First-principles data

formula & symmetry & system & method & remark & result \\
\hline
MoVS2Se2 & P-6m2 & neutral Se-on-S antisite, 24-atom cell, from the pure elements & MACE-MPA-0 (machine-learned potential) & doubtful: it includes the strain energy of another functional's geometry & formation energy 0.29 eV \\
NiV2Se6 & C2/m & Hf substituting for V, 1 in 6 & LDA & doubtful: it includes the strain energy of another functional's geometry & substitution energy -1.16 eV \\
L12 TbTl$_{3}$ & - & - & PBEsol+SOC & not the ground state & magnetic moment 1.43 μB/atom \\
cubic double perovskite CrNbO$_{6}$Sr$_{2}$ & - & - & LDA+U & not the ground state & largest spin moment on one atom 2.712 μB \\
Ba4SrZn5 & P4/mmm & - & r2SCAN & - & lattice constant a 4.024 Å; lattice constant c 20.34 Å; density 4.859 g/cm³; mean distance to the nearest neighbour 3.482 Å; shortest distance between two atoms 3.399 Å \\
intermetallic MoCo$_{3}$Al$_{2}$ & P4/mmm, tetragonal & (101)-oriented surface, t$_{film}$ = 13.1 Å & PET-OMat-S (machine-learned potential) & - & surface energy 2.61 J/m2 \\
intermetallic Ag$_{3}$Al & C2/c, monoclinic & (001)-oriented surface, t$_{film}$ = 9.4 Å & HSE06 & doubtful & density of states within about 0.2 eV of the Fermi level 0.260 states/eV per atom \\
intermetallic HfTa$_{4}$Nb$_{5}$ & P4/mmm, tetragonal & (101)-oriented surface, t$_{film}$ = 12.9 Å & r2SCAN & - & surface energy 2.39 J/m2 \\
Cu$_{3}$FeS$_{4}$ (copper iron sulfide) & I$\bar{4}$2m, tetragonal & iron-site gold, 1 out of 4 & SOGGA & - & density of states within about 0.4 eV of the Fermi level 0.652 states/eV per atom; spin polarisation near the Fermi level 10.47 %; net spin moment of the cell 7.985 μB; largest spin moment on one atom 2.543 μB \\
BaNiO2 & Cmcm & Au substituting for Ni, 1 in 8 & PBEsol & doubtful & substitution energy 2.55 eV \\
CS$_{3}$Y$_{4}$ & I4/mmm, tetragonal & - & HSE06 & - & density of states within about 0.4 eV of the Fermi level 0.252 states/eV per atom \\
HfMoO$_{4}$ (hafnium molybdenum oxide) & Cmmm, orthorhombic & (100)-oriented surface, t$_{film}$ = 10.0 Å & r2SCAN & - & work function 4.98 eV \\